{"formula": "Mg2Sc3AlO8", "sg": "R-3m", "xc": "DFT (PBEsol)", "min. optical phonon freq. at Γ (imag. as negative) [cm⁻¹]": 132.3, "mean electronic dielectric constant ε∞": 3.846, "long-wavelength index of refraction (isotropic average)": 1.961, "optical birefringence (extraordinary minus ordinary)": -0.062}
{"formula": "Ca4ZnO5", "sg": "I4", "case": "+3.6% shear strain between [001] and [110]", "xc": "rigid-ion Morse (force field)", "min. optical phonon freq. at Γ (imag. as negative) [cm⁻¹]": 107.2}
{"formula": "Fe1 S1", "sg": "P4/nmm, #129", "case": "under uniaxial strain of -1% in the [100] direction", "xc": "HSE06+D3(BJ)", "min. optical phonon freq. at Γ (imag. as negative) [cm⁻¹]": 269.1}
{"formula": "Ga2 Nb1 Ta2", "sg": "P4/mbm, #127", "xc": "DFT (r2SCAN)", "min. optical phonon freq. at Γ (imag. as negative) [cm⁻¹]": 76.80}
{"formula": "C2H6Zn", "sg": "P21/c", "xc": "rVV10", "min. optical phonon freq. at Γ (imag. as negative) [cm⁻¹]": 23.17}
{"formula": "C1 Hf2 In1 Zr1", "sg": "P4/mmm, #123", "case": "cell parameters taken from Hf2TiInC", "xc": "DFT (r2SCAN)", "min. optical phonon freq. at Γ (imag. as negative) [cm⁻¹]": 132.5}
{"formula": "Ga1 Mg2 Pd2", "sg": "Immm, #71", "xc": "hybrid DFT (HSE06)", "min. optical phonon freq. at Γ (imag. as negative) [cm⁻¹]": 74.01}
{"formula": "Si1 V5", "sg": "R-3m, #166", "case": "cell parameters taken from Ti5Si", "xc": "SevenNet-0 (machine-learned potential)", "remark": "doubtful: a control may not isolate what it is meant to, or may not be quite as described", "min. optical phonon freq. at Γ (imag. as negative) [cm⁻¹]": -56.52}
{"formula": "ZrCrAu8", "sg": "P4/m", "xc": "PET-OMat-S (machine-learned potential)", "min. optical phonon freq. at Γ (imag. as negative) [cm⁻¹]": 54.39}
{"formula": "delta-Pd2Al3", "sg": "P-3m1, #164", "xc": "DFT (PBEsol)", "min. optical phonon freq. at Γ (imag. as negative) [cm⁻¹]": 147.1}
{"formula": "C1 Ge2 Si1 Sn4", "sg": "Amm2, #38", "case": "under uniaxial strain of -1.6% in the [100] direction", "xc": "PET-MAD-S 1.6 (machine-learned potential)", "min. optical phonon freq. at Γ (imag. as negative) [cm⁻¹]": 45.23}
{"formula": "C1 Si7", "sg": "Cm, #8", "xc": "DFT (r2SCAN)", "min. optical phonon freq. at Γ (imag. as negative) [cm⁻¹]": 126.2}
{"formula": "ordered HgSe0.8Te0.2", "sg": "R-3m, #166", "xc": "PET-MAD-S 1.6 (machine-learned potential)", "min. optical phonon freq. at Γ (imag. as negative) [cm⁻¹]": -75.81}
{"formula": "Ba1 F6 Te1", "sg": "C2/m, #12", "xc": "DFT (PBEsol)", "min. optical phonon freq. at Γ (imag. as negative) [cm⁻¹]": 19.83, "mean electronic dielectric constant ε∞": 2.155, "long-wavelength index of refraction (isotropic average)": 1.468}
{"formula": "O6 Ru1 Sr2 Tl1", "sg": "Fm-3m, #225", "xc": "SevenNet-0 (machine-learned potential)", "remark": "not the ground state", "min. optical phonon freq. at Γ (imag. as negative) [cm⁻¹]": -208.2}
{"formula": "Al1 B1 Ga1 In1 P4", "sg": "Pm, #6", "case": "-3.6% [001] uniaxial strain, lateral dimensions fixed", "xc": "MACE-MPA-0 (machine-learned potential)", "min. optical phonon freq. at Γ (imag. as negative) [cm⁻¹]": 65.12}
{"formula": "Ge1 Li1 N1 O1", "sg": "Pmmn, #59", "xc": "MACE-MPA-0 (machine-learned potential)", "min. optical phonon freq. at Γ (imag. as negative) [cm⁻¹]": 164.7}
{"formula": "Ba2 La4 O7 S1", "sg": "R3m, #160", "case": "under biaxial strain of +1.5% in the (0001) plane", "xc": "hybrid DFT (HSE06)", "min. optical phonon freq. at Γ (imag. as negative) [cm⁻¹]": 54.14}
{"formula": "ordered Ga0.6Al0.4As0.2Sb0.8", "sg": "Imm2, #44", "case": "under uniaxial strain of -1.5% in the [010] direction", "xc": "PET-OMat-S (machine-learned potential)", "min. optical phonon freq. at Γ (imag. as negative) [cm⁻¹]": 45.15}
{"formula": "half-Heusler LiZnN", "case": "under uniaxial strain of -1% in the [111] direction", "xc": "PET-OMat-S+D3(BJ) (machine-learned potential)", "min. optical phonon freq. at Γ (imag. as negative) [cm⁻¹]": 351.9, "lattice thermal conductivity at 300 K, averaged over x, y and z [W/m-K]": 17.64, "κph(300 K) perpendicular to the c axis [W/m-K]": 17.46, "c-axis phonon thermal conductivity κph at T = 300 K [W/m-K]": 17.99, "orientation-averaged phonon thermal conductivity at 300 K for isotopically pure material [W/m-K]": 21.40}
{"formula": "Ta2 V3", "sg": "Fmmm, #69", "case": "under an applied pressure of 8 GPa", "xc": "DFT (PBEsol)", "min. optical phonon freq. at Γ (imag. as negative) [cm⁻¹]": 60.87}
{"formula": "Cd3 Ir2", "sg": "P-3m1, #164", "case": "cell parameters taken from Ir2In3", "xc": "hybrid DFT (HSE06)", "min. optical phonon freq. at Γ (imag. as negative) [cm⁻¹]": 83.73}
{"formula": "Mg2 Sr1 Y1", "sg": "Fm-3m, #225", "xc": "PET-OMat-S (machine-learned potential)", "min. optical phonon freq. at Γ (imag. as negative) [cm⁻¹]": 111.1}
{"formula": "Au2Cu2SnSb", "sg": "I4mm", "xc": "DFT (PBEsol)", "min. optical phonon freq. at Γ (imag. as negative) [cm⁻¹]": 26.61}